compound	space group	theory	result	measured
LaSbS$_{3}$	Pna2$_{1}$	HSE06	theoretical smallest valence-to-conduction band separation at the same k-point 0.71 eV	-
orthorhombic CrVO4	Cmcm	r2SCAN+U	compression modulus 109 GPa	bulk modulus 63 GPa (CrVO4-type)
Cs1 Cu1 Se4 Tb2	Cmcm	r2SCAN	volume 27 Å³/atom	-
(110)-oriented PtRhMn$_{6}$ surface	P4/mmm	r2SCAN	surface energy per unit area 1.9 J/m²	-
ZnTi$_{2}$N	Cmcm	r2SCAN	G-modulus 111 GPa; modulus of elasticity in tension 272 GPa	-
Zr$_{5}$HfN$_{6}$	C2/m	r2SCAN	heat of formation -1.9 eV atom⁻¹	-
Be$_{4}$KP$_{3}$	P4/mmm	LAK	ρ 2.22 g/cm³; energy relative to competing phases -38 meV/atom	-
(112)-oriented MnF$_{4}$ surface	I4$_{1}$/a	r2SCAN+U	surface energy per unit area 0.2 J/m²	-